{"formula": "Fe7Ir", "sg": "P4/mmm", "case": "(101) surface, ending in 2 Fe over FeIr", "xc": "r2SCAN", "electron work function [eV]": 3.9}
{"formula": "nickel oxide (Ni₅O₆)", "sg": "No. 12", "case": "(131) slab, top layer O, then Ni₅O₄", "xc": "r2SCAN", "electron work function [eV]": 4.9}
{"formula": "La-Ni-Ga compound La₂NiGa₁₂", "sg": "No. 125", "case": "(102) slab, top layer Ga, then 2 Ga, Ga, 2 Ga, Ga, La₂Ni and 2 Ga", "xc": "r2SCAN", "electron work function [eV]": 4.2}
{"formula": "thulium rhenium boride (Tm₂ReB₆)", "sg": "No. 55", "case": "(010) slab, top layer B, then TmB", "xc": "r2SCAN", "electron work function [eV]": 3.6}
{"formula": "calcium indium germanide (Ca₄InGe₄)", "sg": "No. 15", "case": "(100) slab, top layer Ca, then Ge", "xc": "r2SCAN", "electron work function [eV]": 3.4}
{"formula": "UNi2B2C", "sg": "I4/mmm", "case": "(001) surface, ending in B over 2 Ni", "xc": "r2SCAN", "electron work function [eV]": 5.6}
{"formula": "TaW", "sg": "C2/m", "case": "(001) surface, ending in Ta over W", "xc": "r2SCAN", "electron work function [eV]": 3.8}
{"formula": "MoB-type BW", "case": "(101) slab, top layer a half layer of B, then B", "xc": "r2SCAN", "electron work function [eV]": 4.9}